Simulation summary

evGW0@r²SCAN predicts that SrMgO2 (space group No. 129) (in the unit cell of BaMgO2) has a computed smallest valence-to-conduction band gap at the same k-point of 4.975 eV.
MS-PBEl predicts that MnCoNiMg (space group No. 216) has an enthalpy of formation of -0.06 eV/atom.
PET-MAD-S 1.6 (machine-learned potential) gives CaSrSeTe (space group No. 160) a lowest optical-branch frequency at the BZ center (negative for an imaginary mode) of 99.32 cm⁻¹.
r²SCAN+D3(BJ) predicts that Hf4C2AsTe (space group P-6m2) has an atomic volume of 16.4 Å³/atom.
PET-OMat-S (machine-learned potential) predicts that Y4C2SbP (space group No. 187) has a compression modulus of 83 GPa.
EV93 gives KRhSe2 (space group No. 164) a CBM effective mass of 0.41 m₀.
hybrid DFT (HSE06) predicts that Ba2BiSbO6 (space group R-3) (+1% biaxial strain in the (0001) plane) has a computed band gap Eg of 2.86 eV.
hybrid DFT (HSE06) predicts that Fe6Ir2RhAu3 (space group No. 12) has a total magnetic moment per atom of 1.94 μB per atom.
DFT (PBEsol) predicts that Li5CuO4 (space group No. 12) has a lowest optical-branch frequency at the BZ center (negative for an imaginary mode) of 244.2 cm⁻¹.
DFT (r2SCAN) gives MgCd3SeTe3 (space group No. 25) ([010] axis strained uniaxially by +2%) a lowest optical-branch frequency at the BZ center (negative for an imaginary mode) of 33.38 cm⁻¹, a mean clamped-ion dielectric constant of 6.624 and a polarization-averaged long-wavelength refractive index of 2.574.
hybrid DFT (HSE06) gives InAl2GaBAs5 (space group No. 8) (biaxial ε∥ = +1%, (001) plane) an atomic volume of 22.0 Å³/atom.
DFT (LDA) gives Si3C (space group No. 160) (at a pressure of 5 GPa) a computed band gap Eg of 0.00 eV.
DFT (r2SCAN) predicts that CsNO2 (space group C2) has an enthalpy of formation of -0.99 eV/atom. In experiments on CsNO2 (Pm-3m), the formation enthalpy is -85 kcal/mol (298 K).
AM05 predicts that ZrCuAl2 (space group P4/mmm) has an atomic volume of 16.0 Å³/atom.
DFT (r2SCAN) gives Co2ZnSn (space group No. 225) (biaxial ε∥ = +1.6%, (110) plane) a lowest optical-branch frequency at the BZ center (negative for an imaginary mode) of 162.2 cm⁻¹.
DFT (r2SCAN) predicts that ordered InP0.2Sb0.8 (space group No. 160) (biaxial ε∥ = +3%, (0001) plane) has a lattice strain Δd/d0 of the (0001) planes of -1.702 %.
PET-OMat-S (machine-learned potential) gives Ga2TeSSe (space group Cc) an arithmetic mean of the Voigt and Reuss shear moduli of 14.37 GPa, a Young's modulus (Voigt–Reuss–Hill average) of 35.67 GPa, a maximum zone-centre phonon frequency ω_max of the modelled cell of 326.1 cm⁻¹, a Hill-averaged Poisson ratio of 0.241, a polycrystalline longitudinal sound velocity of 3.179 km s⁻¹ and a S-wave velocity of the polycrystalline material of 1.858 km s⁻¹.
DFT (PBEsol) predicts that SnGeSi (space group No. 12) (remark: without LO-TO splitting) has a top zone-centre optical mode of 421 cm⁻¹.
DFT (PBEsol) gives GeC (germanium carbide) (space group No. 166) (biaxial ε∥ = -1.5%, (0001) plane) a computed smallest valence-to-conduction band gap at the same k-point of 2.040 eV.
HSEsol gives NiPtBr6 (space group No. 148) (remark: not the ground state) a computed band gap Eg of 1.59 eV.
DFT (r2SCAN) predicts that MgCuP (space group No. 189) has a cell length a of 6.315 Å, a unit-cell edge length c of 3.800 Å, a crystal density of 4.511 g/cc and a mean NN distance of 2.479 Å.
MACE-MPA-0 (machine-learned potential) gives CsLi2CeCl6 (space group No. 148) (remark: without LO-TO splitting) a top zone-centre optical mode of 276 cm⁻¹.
GAM predicts that CsCdP (space group No. 194) (remark: without LO-TO splitting) has a top zone-centre optical mode of 221 cm⁻¹.
evGW0@r²SCAN gives Na2CuSbS4 (space group No. 121) a computed band gap Eg of 1.68 eV.
TPSS predicts that ZrMoN2 (space group No. 149) has a computed band gap Eg of 0.00 eV.
r²SCAN+D3(BJ) predicts that TiZr2S3Se3 (space group No. 156) has an enthalpy of formation of -1.61 eV/atom.
HISS+SOC gives Au (space group Fm-3m) a computed band gap Eg of 0.00 eV. As measured, it has a band gap of 0 eV (a metal, no gap).
DFT (PBEsol) predicts that InAl4P4As (space group No. 160) has a lowest optical-branch frequency at the BZ center (negative for an imaginary mode) of 48.05 cm⁻¹, a mean clamped-ion dielectric constant of 8.979, an average lattice thermal conductivity at 300 K of 30.33 W/mK, a phonon thermal conductivity κph in the plane normal to c at 300 K of 38.41 W/mK, a Tr(κL)/3 at 300 K with zero isotopic mass variance of 30.37 W/mK and a polarization-averaged long-wavelength refractive index of 2.997.
DFT (r2SCAN) predicts that KRhO2 (space group No. 166) (remark: without LO-TO splitting) has a top zone-centre optical mode of 504 cm⁻¹.
r²SCAN+rVV10 predicts that Cs2SrPb2Se4 (space group No. 12) has a CBM effective mass of 0.37 m₀.
DFT (r2SCAN) predicts that LaScPt2Zn (space group No. 119) (biaxial ε∥ = -1.5%, (001) plane) has a cell length a of 4.031 Å, a unit-cell edge length c of 12.65 Å, a crystal density of 10.33 g/cc, a mean NN distance of 2.780 Å, a shortest Zn–X distance (X in the first shell) of 2.682 Å and a maximum distance from Zn to its first-shell neighbors of 2.850 Å.
MS2 gives Cu3N (cuprous nitride) (space group No. 221) (biaxial ε∥ = +2.4%, (110) plane) an E_strain of 7.653 meV per atom and a mean in-plane normal stress in the tension-positive convention of 3.728 GPa.